{"compound": "borophosphosilicate glass with a 3:2:14 molar ratio of boron to phosphorus to silicon (model composition Si28B6P4O75)", "system": "one Ne atom, transition state at the bottleneck of one simulation cell, in a ring of 5 Si, 1 B, 1 P and 7 O atoms, centered 2.04 Å from the nearest atom of the unperturbed glass, shortest contact Ne–O 2.45 Å", "method": "r2SCAN+rVV10", "remark": "the glass is a bond-switching model; the top is approximate, as no saddle converged", "q_Bader(Ne) [e]": -0.02, "largest single-atom displacement of the glass network [Å]": 0.57, "strain energy of the glass network [eV]": 0.16}
{"compound": "amorphous SiOCN with 11 at.% H (Si40O40N18C10H14 model)", "system": "one Ne atom, at one cell's bottleneck, in a ring of 11 Si, 2 C, 2 N and 7 O atoms, centred 2.25 Å from the nearest atom of the undisturbed glass, closest contact Ne to H 2.30 Å, at the transition state", "method": "r2SCAN+rVV10", "remark": "the glass is a bond-switching model; the top is approximate, as no saddle converged", "q_Bader(Ne) [e]": -0.02, "largest single-atom displacement of the glass network [Å]": 0.06, "strain energy of the glass network [eV]": 0.01}
{"compound": "a-SiO2 (normal density, bond-switching model)", "system": "one Ne atom, transition-state structure in the ring of 7 Si and 7 O forming one cell's limiting constriction, whose centre lies 2.23 Å from the nearest atom of the undistorted network, shortest contact 2.44 Å from guest Ne to host O", "method": "r2SCAN+rVV10", "remark": "the glass is a bond-switching model", "q_Bader(Ne) [e]": -0.03, "largest single-atom displacement of the glass network [Å]": 0.22, "strain energy of the glass network [eV]": 0.09}
{"compound": "Si40C44H60 model of a-SiC:H at 42 at% H", "system": "one Ne atom, at rest in the lowest-energy site of one cell, centered 2.33 Å from the nearest atom of the pristine glass, shortest contact Ne–H 2.38 Å", "method": "r2SCAN+rVV10", "remark": "the glass is a bond-switching model", "q_Bader(Ne) [e]": -0.03, "largest single-atom displacement of the glass network [Å]": 0.13, "strain energy of the glass network [eV]": 0.01}
{"compound": "Al2O3 glass", "system": "one Ne atom, at rest in the lowest-energy site of one cell, centered 2.34 Å from the nearest atom of the pristine glass, shortest contact Ne–Al 2.38 Å", "method": "r2SCAN+rVV10", "remark": "a learned potential made the glass", "q_Bader(Ne) [e]": -0.05, "largest single-atom displacement of the glass network [Å]": 0.09, "strain energy of the glass network [eV]": 0.07}
{"compound": "phosphosilicate glass (PSG) with P:Si = 1:8 (Si32P4O74 model)", "system": "one Ne atom, at rest in the lowest-energy site of one cell, centered 2.93 Å from the nearest atom of the pristine glass, shortest contact Ne–O 2.94 Å", "method": "r2SCAN+rVV10", "remark": "the glass is a bond-switching model", "q_Bader(Ne) [e]": -0.02, "largest single-atom displacement of the glass network [Å]": 0.01, "strain energy of the glass network [eV]": 0.00}
{"compound": "methyl-terminated OSG (SiCOH) with Me/Si = 1.0 (Si22C22O33H66 cell)", "system": "one Ne atom, at rest in the lowest-energy site of one cell, centered 2.48 Å from the nearest atom of the pristine glass, shortest contact Ne–H 2.69 Å", "method": "r2SCAN+rVV10", "remark": "the glass is a bond-switching model", "q_Bader(Ne) [e]": -0.02, "largest single-atom displacement of the glass network [Å]": 1.74, "strain energy of the glass network [eV]": 0.00}
{"compound": "porous organosilicate glass (SiCOH) with two methyl groups to three Si (modelled as Si27C18O45H54)", "system": "one Ne atom, at one cell's bottleneck, centred 2.93 Å from the nearest atom of the undisturbed glass, closest contact Ne to H 2.93 Å, at the transition state", "method": "r2SCAN+rVV10", "remark": "the glass is a bond-switching model; what the saddle joins is unconfirmed; a lower path may be missing", "q_Bader(Ne) [e]": 0.00, "largest single-atom displacement of the glass network [Å]": 0.02, "strain energy of the glass network [eV]": 0.00}